orthorhombic silver chromium tin selenide AgCrSnSe₃ (Cmcm, no. 63) by DFT-r2SCAN → modulus of the Cr atomic spin moment with SO coupling 2.94 μB
AgTeS2O8 (C2/m) by r²SCAN+rVV10 → modulus of the Te atomic spin moment with SO coupling 0.24 μB
CuPtS4 (C2/c) by r²SCAN+rVV10 → modulus of the Cu atomic spin moment with SO coupling 0.18 μB
orthorhombic intermetallic Hf₄V₃Mn₅ (Amm2, no. 38) by DFT-r2SCAN → modulus of the Hf atomic spin moment with SO coupling 0.42 μB, total spin magnetization with SOC 4.63 μB per formula unit
rhombohedral CeAgTeS (R3̄m, no. 166) by r²SCAN+rVV10 → modulus of the Ce atomic spin moment with SO coupling 0.98 μB, total spin magnetization with SOC 0.99 μB per formula unit
orthorhombic intermetallic Gd₃Ir (Pnma, no. 62) by DFT-r2SCAN → modulus of the Gd atomic spin moment with SO coupling 7.16 μB, total spin magnetization with SOC 22.89 μB per formula unit
orthorhombic intermetallic VPd₅Pt₂ (Pbam, no. 55) by DFT-r2SCAN → modulus of the V atomic spin moment with SO coupling 1.23 μB, total spin magnetization with SOC 0.84 μB per formula unit
trigonal Gd₂SbI₂ (P3̄m1, no. 164) by r²SCAN+rVV10 → modulus of the Gd atomic spin moment with SO coupling 7.08 μB
orthorhombic neptunium plutonium sulfide Np₂PuS₆ (Immm, no. 71) by DFT-r2SCAN → modulus of the Np atomic spin moment with SO coupling 2.80 μB, modulus of the Pu atomic spin moment with SO coupling 3.96 μB, total spin magnetization with SOC 9.61 μB per formula unit
trigonal cobalt tantalum oxide CoTa₂O₆ (P321, no. 150) by r²SCAN+U → modulus of the Co atomic spin moment with SO coupling 2.60 μB, total spin magnetization with SOC 1.00 μB per formula unit
tetragonal PtCrSbO₆ (P4₂nm, no. 102) by r²SCAN+U → modulus of the Cr atomic spin moment with SO coupling 2.41 μB
Na2NpPuCl8 (P2/m) by r²SCAN+U → modulus of the Np atomic spin moment with SO coupling 3.55 μB, modulus of the Pu atomic spin moment with SO coupling 4.53 μB, total spin magnetization with SOC 0.97 μB per formula unit
monoclinic thallium chromium tin selenide Tl₂Cr₂SnSe₆ (C2/m, no. 12) by r²SCAN+rVV10 → modulus of the Cr atomic spin moment with SO coupling 2.89 μB
monoclinic iron platinum selenide FePtSe₄ (C2/m, no. 12) by r²SCAN+rVV10 → modulus of the Fe atomic spin moment with SO coupling 2.11 μB
monoclinic potassium zinc platinum oxide K₃Zn₂PtO₆ (C2/m, no. 12) by DFT-r2SCAN → modulus of the Pt atomic spin moment with SO coupling 0.20 μB, total spin magnetization with SOC 0.74 μB per formula unit
monoclinic potassium uranium telluride K₂UTe₃ (C2/m, no. 12) by r²SCAN+rVV10 → modulus of the U atomic spin moment with SO coupling 2.10 μB